{"formula": "ScSb (scandium antimonide)", "sg": "P63/mmc, #194", "case": "at a pressure of 2 GPa", "xc": "DFT-r2SCAN", "electronic DOS in a window of about ±0.2 eV centered on the Fermi energy [states/eV per atom]": 0.190, "average band velocity magnitude at E_F [10⁵ m/s]": 5.047, "Drude ħω_p (rms average over x, y and z) [eV]": 2.367, "ħω_p,ab [eV]": 2.511, "ħω_p,c [eV]": 2.049, "direction-averaged resistivity scaling figure of merit (ρ_0λ) [10⁻¹⁶ Ω m²]": 52.52}
{"formula": "FeSb2 (iron diantimonide)", "sg": "I4/mcm, #140", "case": "with the lattice vectors of FeBi2", "xc": "HISS", "electronic DOS in a window of about ±0.2 eV centered on the Fermi energy [states/eV per atom]": 0.421, "spin polarization ratio near the Fermi energy [%]": 7.70, "maximum local spin moment [Bohr magnetons]": 3.526}
{"formula": "LaScNi2Al2", "sg": "P-3m1, #164", "xc": "HISS+SOC", "electronic DOS in a window of about ±0.2 eV centered on the Fermi energy [states/eV per atom]": 0.601}
{"formula": "WCo5", "sg": "P-62m, #189", "case": "with the lattice vectors of CuCo5", "xc": "AM05", "electronic DOS in a window of about ±0.2 eV centered on the Fermi energy [states/eV per atom]": 1.178, "spin polarization ratio near the Fermi energy [%]": -19.52, "maximum local spin moment [Bohr magnetons]": 0.703}
{"formula": "CdHg2Mn2O5", "sg": "R3m, #160", "xc": "DFT-HSE06", "electronic DOS in a window of about ±0.2 eV centered on the Fermi energy [states/eV per atom]": 0.078, "spin polarization ratio near the Fermi energy [%]": 64.75, "maximum local spin moment [Bohr magnetons]": 4.166}
{"formula": "Hf3TiCN3", "sg": "Pmm2, #25", "case": "with the lattice vectors of Hf3ZrCN3", "xc": "DFT-HSE06", "remark": "doubtful: the k-mesh, or the interpolation on it, may be too coarse", "electronic DOS in a window of about ±0.2 eV centered on the Fermi energy [states/eV per atom]": 0.277}
{"formula": "TiMnCoSn", "sg": "F-43m, #216", "xc": "DFT (LDA)", "electronic DOS in a window of about ±0.2 eV centered on the Fermi energy [states/eV per atom]": 0.306, "average band velocity magnitude at E_F [10⁵ m/s]": 1.599}
{"formula": "YPd2Al", "sg": "P63/mmc, #194", "xc": "optB86b-vdW", "electronic DOS in a window of about ±0.2 eV centered on the Fermi energy [states/eV per atom]": 0.561}